Simulation summary

| formula | symmetry | theory | Eg^dir (QSGW) [eV] |
|---|---|---|---|
| tetragonal ordered Hg₀.₅Zn₀.₅SiAs₂ | I-4 | QSGW | 1.85 |